DFT-r2SCAN gives a film, in (10-10) orientation, of Na3Sr3Sb2Bi (~14 Å thick, indexed on the ordered crystal's axes, outermost Sr replaced by Ba) an IP of 2.50 eV.
r2SCAN+D4 gives the (001) surface of LiInSi2O6 (space group C2/c) (10.1 Å film) an IP of 6.24 eV.
DFT-PBEsol gives the (110) face of Sc3In2Te6 (space group #12) (11.9 Å thick film) an IP of 4.69 eV.
HISS predicts that the (010) face of Ga2BP3 (space group #8) (10.9 Å thick film) has an IP of 5.94 eV.
r2SCAN+D3(BJ) predicts that a freestanding sheet of HfSn2S3Se3 (space group #146) (3 monolayers) (remark: doubtful) has an IP of 6.11 eV.
DFT-PBEsol predicts that the (010) face of CsNa2H2F (space group #71) (11.5 Å thick film) has an IP of 3.83 eV.
mBEEF predicts that the (010) face of Ga2AlNAs2 (space group #8) (7.5 Å thick film) has an IP of 5.60 eV.
DFT-PBEsol predicts that the (100) face of tetragonal Cu2CdGeSe4 (5.7 Å thick film) has an IP of 5.25 eV.
BEEF-vdW gives the (010) surface of In2Al2PSb3 (space group Cm) (4.4 Å film) an IP of 5.34 eV.
DFT-HSE06 gives the (100) face of Ga5As4Sb (space group #119) (8.1 Å thick film) an IP of 5.08 eV.
HSE06+D3 predicts that a sheet of Li2SeI6 (space group R-3) (1 layer) has an IP of 6.97 eV.
DFT-HSE06 gives a (001) film of Y2O3 (about 13 Å thick, with Lu for the outermost Y) an IP of 5.45 eV.
vdW-DF gives the (010) face of YAsSe (space group #62) (7.7 Å thick film) an IP of 4.90 eV.
DFT-PBEsol predicts that the (110) face of beta-BaZrF6 (6.3 Å thick film) has an IP of 8.16 eV.
HISS predicts that the (11-20) face of EuAuAs (space group #194) (4.4 Å thick film) has an IP of 4.41 eV.
v2-sregTM predicts that a freestanding sheet of Sc2Sb2Se3Te3 (remark: doubtful) has an IP of 5.06 eV.
HISS gives the (11-20) face of KInO2 (space group #194) (6.6 Å thick film) an IP of 5.58 eV.
DFT-PBEsol predicts that the (100) surface of Tl2HgGeTe4 (space group I-42m) (8.3 Å film) has an IP of 5.14 eV.
DFT-r2SCAN gives the (11-20) surface of Al3BN2P2 (space group P3m1) (8.2 Å film) an IP of 5.06 eV.
DFT-r2SCAN predicts that the (11-20) surface of SrUO4 (space group R-3m) (5.8 Å film) has an IP of 4.86 eV.
DFT-HSE06 gives the (001) face of CuPtBiS3 (space group #19) (12.5 Å thick film) an IP of 5.58 eV.
DFT-PBEsol gives the (110) face of perite (PbBiO2Cl) (20.4 Å thick film) an IP of 5.37 eV.
DFT-PBEsol predicts that a freestanding sheet of At2Br has an IP of 5.73 eV.
rMS-RPBEl predicts that the (100) surface of ScTaO4 (space group Pmn21) (3.9 Å film) has an IP of 7.51 eV.